Formula & Symmetry & System & Functional & Remark & Result & expt. \\
\hline
(11-20) CoPd surface & P-6m2, no. 187 & slab thickness = 6.6 Å & MACE-MPA-0 (machine-learned potential) & - & surface formation energy 1.6 J m-2 & - \\
(100) ordered Ba0.5Ca0.5ZrO3 surface & Imm2, no. 44 & slab thickness = 5.8 Å & AM05 & - & E_vac − E_VBM 4.6 eV & - \\
ordered Sc0.25Al0.75N & Pm-3m, no. 221 & O(N) defect (next to 6 Al), doped with 25% oxygen & r2SCAN meta-GGA & doubtful & cell spin magnetic moment 0.148 Bohr magnetons; maximum spin magnetic moment on a single atom 0.039 Bohr magnetons & - \\
Sr2ZrSnO6 & I4/m & - & DFT-LDA & - & calculated E_gap 3.8 eV & - \\
ordered Si0.5Ge0.375Sn0.125 & P3m1, no. 156 & As(Ge) defect (site 1 of 3), substituted fraction x = 1/12 & r2SCAN meta-GGA & - & energy of substitution 0.5 eV & - \\
InSbSe2Te & - & 2D form & HSEsol & doubtful & E_vac − E_VBM 6.1 eV & - \\
monoclinic HfO2 & P21/c & (001) surface, 5.2 Å film & DFT (PBE) & doubtful: it includes the strain energy of another functional's geometry & surface formation energy 1.3 J m-2 & - \\
(10-10) wurtzite indium monophosphide surface & - & slab thickness = 7.3 Å & DFT (PBE) & - & conduction band minimum below the vacuum level 4.0 eV & InP (F-43m): electron affinity 4.4 eV (300 K) \\
ordered In2.5Al0.5N2As & Cm, no. 8 & - & SCAN & doubtful: it includes the strain energy of another functional's geometry & E_form -0.2 eV/atom & - \\
gamma-trigermanium tetranitride & Fd-3m, no. 227 & O(N) defect, substituted fraction x = 1/16 & DFT (PBEsol) & - & unit cell dimension a 8.267 Å; average nearest-neighbor distance at the 4-coordinate dopant site 2.065 Å; volume change per atom 1.314 % & - \\
1T-platinum(IV) selenide & - & 2D form, 2-layer & PBE+D3(BJ) & - & cleavage energy 0.7 J m-2 & - \\
cubic zinc monosulfide & - & - & DFT (PBEsol) & - & unit cell dimension a 5.355 Å; D_calc 4.215 g/cm^3; ⟨d_NN⟩ 2.319 Å; min. internuclear distance 2.319 Å & a = 5.41 Å (cubic, 300 K), density 4.08 g/cm³ (zincblende, theoretical (fully dense)) \\